Task: estimate the r2SCAN meta-GGA result for an O atom (bonded to 2 In and 1 Ga at 1.84 to 2.15 Å) in a-InGaZnO4 model prepared by cooling at 3 K/ps (sample 3, generated by quenching, no defect introduced) (remark: such values missed their lab check; a learned potential made the glass).
Answer: C_Q (e²qQ/h) of ¹⁷O 5.21 MHz and EFG asymmetry parameter η 0.24

Task: estimate the a collision-limit estimate on ωB97M-V//PBE0-D3(BJ) result for the gas-phase reaction BBr3(PH3) → BBr3 + PH3 (remark: not checked against measurements; at the collision or kT/h limit).
Answer: upper limit of log10 k∞ (k∞ in s⁻¹) at 200 °C 13.0 and upper limit of log10 k∞ (k∞ in s⁻¹) at 300 °C 13.1

Q: What does DD-r2SCAN give for the Si_B-H_i complex in BN (#216) (lowest-energy configuration for each charge state) (remark: not checked against measurements)?
A: The defect relaxation volume for q = 0 is 9.5 Å^3, the slope of the defect formation energy versus biaxial strain in the (001) plane (tensile positive) for charge state 0 is -382 meV/%, the rate of change of the formation energy with uniaxial-stress tensile strain along [110], q = 0, lowest value over orientations is -220 meV/% and the maximum ∂E_form/∂ε over orientations, uniaxial tension along [110] with lateral relaxation, charge state 0 is -166 meV/%.

Q: What does r2SCAN ΔSCF on r2SCAN+rVV10 geometries give for a surface Al atom (bonded to 5 O; 1.2 Å below the adsorbate-free surface's top heavy atom) beside reacted SiI4 (split into I3Si (on Al and O) and I (on Al)) on clean α-Al2O3(0001) surface (adsorbed at a surface density of 0.73 × 10¹⁴ per cm²) (remark: its lab check passed, but had no case like this; other products may be lower)?
A: The ΔE_B(Al 2p3/2) relative to the substrate line is -0.18 eV, the Al 2p3/2 XPS shift due to initial-state effects, measured from the substrate's own peak is -0.25 eV and the Al 2p3/2 final-state shift vs. the substrate line is 0.07 eV.

Task: estimate the r2SCAN on HSE06 geometries result for Y_Si in β-Si3N4 (#176) (charge -2, spin 1/2, about Cs symmetry, nucleus: Si with 4 N at 1.62 to 1.76 Å, 3.07 Å from the atom with the most spin, mean of 2 alike) (remark: this charge is never the stable one).
Answer: integrated spin magnetization in the atom's Voronoi volume 0.013 electrons

Q: What does RPBE//r2SCAN+rVV10 give for the reaction CH3* + H* → CH4(g) (recombinative desorption) at the two atoms of the upper terrace's last dimer (Ge-CH3 and Ge-H) on otherwise clean Si(001)-2×1 with rebonded SB steps (4.73 nm² cell) (remark: r2SCAN+rVV10 missed its lab check on barriers; a higher saddle may lie on the way; a structure isn't fully relaxed; other bonds change too; the steps were kept buckled, though a level form with spins is lower in some methods; the surface rearranged as it relaxed)?
A: The E_b,rev referenced to the adsorbed products is 1.63 eV.

Task: estimate the rev-vdW-DF2 result for an ordered monolayer of the phosphonic acid C6H7O3P (R-PO(OH)2 → RPO3H* + H*, R = phenyl, H* on a surface anion) on bare (-111) surface of the monoclinic polymorph of HfO2 (remark: not checked against measurements; a small difference, which magnifies errors; at one density or more, a proton has passed between the heads, so the equation gives their average form; at one density or more, protons moved, so the layer isn't quite the equation's product).
Answer: reaction energy per additional molecule as coverage goes from 2.29 to 4.58 nm⁻² (negative if favourable) -1.9 eV

Task: estimate the r2SCAN+rVV10 result for the reaction Si-O + HBr → Si-Br + H-O of one molecule with one Si-O bond in amorphous phase of SiO2 (at a representative 1.61 Å Si–O bond, attacked Si coordinated by 4 O, leaving O by 2 Si, Si–O–Si angle 158°, before adsorption of the molecule) (remark: a learned potential made the glass).
Answer: net atomic charge on the attacked Si (Bader) 3.27 e and QTAIM charge of the leaving O atom -1.64 e

Q: What does PBEsol on r2SCAN geometries give for dissolved Al in NbN (P-6m2) (rich limits set by the pure elements or spontaneous vacancies, ignoring other compounds) (remark: not checked against measurements)?
A: The activation energy for interstitial diffusion at equilibrium under Nb-rich conditions, referenced to the most stable site is 8.38 eV and the activation energy for interstitial diffusion at equilibrium under N-rich conditions, referenced to the most stable site is 11.04 eV.

Q: What does r2SCAN meta-GGA give for an O atom (bonded to 3 In; to 4 In without the defect; 3.34 Å from the defect) at interstitial H (charge -1; as H on metal; nearest metals In at 1.8 Å, In at 1.8 Å, In at 3.2 Å, In at 3.3 Å and In at 3.5 Å) in amorphous In-Ga-Zn oxide (In:Ga:Zn = 10:1:1) (remark: not checked against measurements; a learned potential made the glass; usually not the lowest form at this charge; includes a lasting rearrangement of the glass; without the cell's charged background, about 0.2 eV higher per unit of positive charge; with the core hole its sign may differ)?
A: The O 1s binding energy shift in the initial-state approximation, relative to the O mean in the pristine film is -0.76 eV and the initial-state O 1s core-level binding energy shift relative to the same atom in the defect-free structure is -0.50 eV.

Task: estimate the PBEsol ΔSCF on r2SCAN+rVV10 geometries result for a C atom (bonded to 2 O and C, and to W of the surface) of intact adsorbed EtCOOH on adsorbate-free W (110) facet (adsorbed at a surface density of 0.88 × 10¹⁴ per cm²) (remark: not checked against measurements).
Answer: C 1s XPS chemical shift from C bound to 2 O and one C in gas-phase CH3CH2COOH, with the work function of the surface before adsorption added -3.37 eV

Q: What does HSE06 on r2SCAN geometries give for a Ga atom (bonded to 5 O at 1.88 to 2.03 Å) in amorphous 4:1:1 indium-gallium-zinc oxide (sample 4, generated by quenching, no defect introduced) (remark: such values missed their lab check; a learned potential made the glass; the sign means little, as η is near 1)?
A: The ⁷¹Ga QCC (C_Q) is -19.1 MHz.

Task: estimate the PBEsol ΔSCF on r2SCAN+rVV10 geometries result for a surface Ir atom (bonded to 9 Ir, and to Cl of the adsorbate; level with the adsorbate-free surface's top heavy atom; one of 3 alike) beside the adsorbed product of the step MoO2Cl2 → MoO2Cl* + Cl* on adsorbate-free Ir (111) facet (adsorbed at a surface density of 0.98 × 10¹⁴ per cm²) (remark: its lab check passed, but had no case like this; the product may have lower forms).
Answer: iridium 4f7/2 electron binding energy below the Fermi level after calibration against a single experimental peak 60.47 eV and ΔE_B(Ir 4f7/2) relative to the substrate line -0.33 eV

Q: What does r2SCAN+rVV10 give for monoclinic (P21/c) HfO2 with La on 6.25% of the cation sites and Nb on 6.25% of the cation sites (clamped to the polar phase's (001) plane at -2% biaxial strain, in its own lowest orientation, one quasi-random Hf28La2Nb2O64 cell)?
A: The theoretical density is 9.917 g cm⁻³ and the effective polar optical phonon frequency is 343 cm⁻¹.

Task: estimate the RPBE-D3//r2SCAN+rVV10 result for PH3 adsorbate on a bare hexagonal La2O3(0001) slab (intact molecule, surface coverage 0.83 nm^-2) (remark: not checked against measurements).
Answer: E_slab+ads − E_slab − E_ads,free -0.33 eV

Q: What does HSE06 hybrid DFT give for F on O's site in amorphous In-Ga-Zn oxide (In:Ga:Zn = 1:3:2) (at an O site originally bonded to Ga at 1.85 Å, In at 2.06 Å, In at 2.12 Å, Zn at 2.47 Å) (remark: a learned potential made the glass; not checked against measurements; one site in one model)?
A: The energy of the oxygen vacancy filling reaction with half a molecule of F2 (defect charge 0 unfilled and +1 filled, Fermi level at the conduction band minimum, negative if favoured) is -3.53 eV and the energy of the oxygen vacancy filling reaction with half a molecule of F2 (defect charge +2 unfilled and +1 filled, Fermi level at the conduction band minimum, negative if favoured) is -4.71 eV.

Task: estimate the RPBE on rescaled r2SCAN geometries result for a free-standing 0.42 nm diameter [111] nanowire of CoSi (P213) (10 atoms per repeat, as Co5Si5) (remark: partly reconstructed from the ideal cut; a lower magnetic state may have been missed).
Answer: max. site magnetic moment 1.65 μB, lowest signed atom-resolved magnetic moment (positive along the largest moment) -0.57 μB and signed sum of atomic magnetic moments in the 10-atom cell 2.55 μB

Task: estimate the transition-state theory on r2SCAN+rVV10 result for the reaction O-H* + Ru(tmm)(CO)3 → O-Ru(CO)3(tmm·H)* (Ru(tmm)(CO)3 = tricarbonyl(trimethylenemethane)ruthenium) at a full inhibitor layer of butanethiol (bound by BuSH + OH* → C4H9S* + H2O; 3.8 per nm²), less one molecule per cell, on model ruthenium native oxide, disordered RuO2 on Ru(0001), OH density 3.8 per nm² (1.57 nm² slab cell, gas phase at 10 Pa) (remark: not checked against measurements; a higher saddle may lie on the way; an unconfirmed saddle; its electronic state is in doubt; one patch of a glass that a learned potential made; the product can fall back, so it assumes a further step that takes 1 s; the reference layer relaxed to a lower form; with estimated vibrations).
Answer: base-10 logarithm of the per-site net rate in s⁻¹ at 150 °C, assuming no competing reactions -25.2, base-10 logarithm of the per-site net rate in s⁻¹ at 250 °C, assuming no competing reactions -23.1 and base-10 logarithm of the per-site net rate in s⁻¹ at 350 °C, assuming no competing reactions -21.6

Q: What does transition-state theory on optB88-vdW//r2SCAN+rVV10 give for the reaction C4H9S* + H2O → BuSH + OH* at a full inhibitor layer of butanethiol (bound by BuSH + OH* → C4H9S* + H2O; 2.7 per nm²) on amorphous TiO2 with 4.1 OH per nm² (1.46 nm² cell, gas at 10 Pa) (remark: r2SCAN+rVV10 missed its lab check on layers' densities and losses; one patch of a glass that a learned potential made)?
A: The k_B T² d ln k/dT for the reaction from the adsorbed state at 250 °C is 0.49 eV, the base-10 logarithm of the unimolecular rate constant from the adsorbed state in s⁻¹ at 250 °C is 7.8, the log10 of the rate constant of the reverse reaction in s⁻¹ at 250 °C is 6.4, the Arrhenius activation energy for product desorption into the gas phase at 250 °C is 1.03 eV, the 250 °C desorption rate constant of the gaseous product, as log10(k/s⁻¹) is 7.3 and the lg of the reactive collision probability at the surface at 250 °C is -1.8.

Q: What does RPBE//rev-vdW-DF2 give for formation of cyclo[CCCH(O)CHCH]* and H* from cyclo[CCHCH(O)CHCH]* on the Ru(10-11) facet?
A: The reaction barrier measured from the adsorbed reactant is 0.97 eV.

Q: What does GGA-PBEsol give for TiO2:Al,F (rutile, 1 Al_Ti + 1 F_O in 8 f.u.) ((001) epilayer, -2% biaxial strain, most stable atomic arrangement identified, sp. gr. Cm) (remark: not checked against measurements)?
A: The deformation energy vs. the unstressed lattice is 26.0 meV per formula unit and the ⟨σ_∥⟩ (tension positive) is -7.0 GPa.

Task: estimate the GGA-PBEsol result for a 4-atom W cluster on Mo(110) (unreacted with the surface) (remark: the same calculation in r2SCAN+rVV10 missed its lab check).
Answer: energy of the heaped or upright form less the flat-lying form 2.30 eV

Task: estimate the r2SCAN (VASP) result for Ga-site Y at the (111) ESF in GaAs (#216) (q = 0) (remark: not checked against measurements).
Answer: ΔE_seg (site adjacent to the fault plane, nearest position, negative = segregation favored) -0.129 eV and change in the fault energy per 1% of sites (of the Ga sites, estimated for a dilute random solution) -3.8 mJ/m²

Q: What does HSE06 on r2SCAN+rVV10 geometries give for polar orthorhombic (Pca21) Hf0.5Zr0.5O2 with Ga on 3.12% of the cation sites and Ta on 3.12% of the cation sites (stress-free, one quasi-random Hf15Zr15GaTaO64 cell, lowest unconstrained path found for polarization reversal in 32 formula units) (remark: not checked against measurements)?
A: The activation barrier for ferroelectric switching is 38.8 meV per formula unit.

Task: estimate the HSE06+rVV10 on r2SCAN+rVV10 geometries result for one K atom on suspended single-layer 1H-WSe2 with one O substituting for Se on the upper side (remark: not checked against measurements).
Answer: out-of-plane diffusion barrier across the sheet from the top side, from the landing site 7.81 eV and through-sheet diffusion barrier from below, starting at the landing site 7.21 eV

Q: What does r2SCAN+rVV10 give for one Bi atom on free-standing monolayer 1H-MoTe2 with one Mo vacancy (where it lands, in a periodic sheet of 62 atoms)?
A: The HOMO level, with the atom-side vacuum level as zero is -4.59 eV and the lowest unoccupied eigenvalue aligned to the electrostatic vacuum potential on the atom's side is -4.18 eV.

Task: estimate the HISS + transition-state theory with a kT/h prefactor result for regular Ga–O bond near the interface between amorphous In3GaZn2O8 and amorphous Al2O3 on top of it (0.4 Å into the amorphous Al2O3 from interface 1, total charge 0, reaction: Ga-O + H2 → Ga-H + H-O) (remark: one path at one site in one model; not checked against measurements).
Answer: lg(k_f/s⁻¹), ZPE-corrected, at 125 °C -4.9, lg(k_f/s⁻¹), ZPE-corrected, at 400 °C 2.6, zero-point-corrected log10 of the reverse reaction rate in s⁻¹ at 125 °C 10.0 and zero-point-corrected log10 of the reverse reaction rate in s⁻¹ at 400 °C 11.4

Task: estimate the r2SCAN meta-GGA result for Fe on Cu's site in Cu (Fm-3m) (remark: not checked against measurements).
Answer: solution energy of Fe relative to bulk Fe 0.71 eV

Q: What does PBE0-D3(BJ)//ωB97X-D3(BJ) give for the reaction W(CF3)F5(g) → WF5(g) + CF3(g) (remark: not checked against measurements)?
A: The BDE(0 K) is 1.67 eV.

Q: What does rev-vdW-DF2 give for an adlayer of CHC on Al-terminated γ-TiAl(110) (periodic surface cell of 1.37 square nanometres) (remark: not checked against measurements; the surface itself rearranges)?
A: The average formation energy per adsorbate at a coverage of 8.8 nm⁻², relative to gas-phase CH4 and H2 is 2.87 eV.

Task: estimate the scalar-relativistic PBE0 result for an isolated pair of neutral Te and La atoms (lowest electronic state found, relative to the separate atoms) (remark: not checked against measurements).
Answer: V(r = 0.35 Å) 10415.8 eV, V(r = 0.4 Å) 7229.6 eV, V(r = 0.45 Å) 5168.1 eV, V(r = 0.5 Å) 3769.9 eV, V(r = 0.6 Å) 2062.9 eV and V(r = 0.7 Å) 1242.2 eV

Task: estimate the DD-RSH-CAM result for interstitial W in In3AlAs4 (P-43m) (an ordered alloy) (remark: a lower state may be missing; this method missed its lab check).
Answer: most positive thermodynamically stable charge state 3 e and lowest stable charge state 0.00 e